## rhombohedral Cu2 Nb1 O6 Ta1 (R3), at 6 GPa
DFT-PBEsol results
harmonic average of the effective mass of holes over crystal directions: 2.075 m0

## AgRb<sub>2</sub>Sb (Cmcm)
DFT (LDA) results
remark: doubtful
harmonic average of the effective mass of holes over crystal directions: 2.107 m0

## TaYO<sub>4</sub> (Cmmm)
DFT (LDA) results
harmonic average of the effective mass of holes over crystal directions: 2.302 m0

## GeSi<sub>2</sub>O<sub>6</sub> (C2)
AM05 results
remark: doubtful
harmonic average of the effective mass of holes over crystal directions: 3.443 m0

## GeSiN2O (Cc)
GLLB-SC results
remark: doubtful
harmonic average of the effective mass of holes over crystal directions: 5.170 m0

## K4AgAuBi2 (C2/m), -1% biaxial strain in the (100) plane
PBE+D3(BJ) results
harmonic average of the effective mass of holes over crystal directions: 1.406 m0
strain energy: 0.626 meV atom⁻¹
half-trace of the in-plane stress tensor (compression negative): -0.303 GPa

## Al<sub>2</sub>PAs (P3m1), +2.4% shear strain between [1-100] and [0001]
DFT (LDA) results
harmonic average of the effective mass of holes over crystal directions: 0.332 m0
strain energy: 1.363 meV atom⁻¹
τ<sub>shear</sub>: 0.859 GPa

## Ga<sub>3</sub>As<sub>2</sub>N, two-dimensional structure, on the lattice of Ga3P2N
DFT-PBE results
harmonic average of the effective mass of holes over crystal directions: 0.580 m0